Simulation summary

We ran DFT-r2SCAN on La<sub>4</sub>Bi<sub>2</sub>O<sub>9</sub> (P1) (remark: signs depend on the cell's orientation) and found that its frequency-doubling coefficient d<sub>14</sub> is -4.49 pm/V, its frequency-doubling coefficient d<sub>11</sub> is 3.66 pm/V, its frequency-doubling coefficient d<sub>22</sub> is 3.37 pm/V, its frequency-doubling coefficient d<sub>23</sub> is -2.03 pm/V, its frequency-doubling coefficient d<sub>16</sub> is 1.60 pm/V and its frequency-doubling coefficient d<sub>33</sub> is 1.07 pm/V.
When BiScS3 (R3c) is calculated with DFT-r2SCAN, the avg. on-site spring constant k of Bi is 92 N/m, the avg. on-site spring constant k of Sc is 116 N/m and the avg. on-site spring constant k of S is 95 N/m.